r2SCAN+rVV10 run on CoVGe (Pnma, No. 62), (100) surface plane, 11.9 Å thick film finished: density of states within about 0.2 eV of the Fermi energy = 0.597 states/eV per atom
DFT-HSE06 run on GaZnSc₂ (Fm3̄m, No. 225), (110) surface plane, 4.7 Å thick film (remark: doubtful) finished: density of states within about 0.2 eV of the Fermi energy = 0.802 states/eV per atom
mBEEF run on L12 Rh₃Nb, (111) surface plane, 11.1 Å thick film finished: density of states within about 0.2 eV of the Fermi energy = 0.829 states/eV per atom
MS1 run on BiSn₂Ga₂ (P4/mbm, No. 127), (100) surface plane, 12.8 Å thick film (remark: doubtful) finished: density of states within about 0.2 eV of the Fermi energy = 0.379 states/eV per atom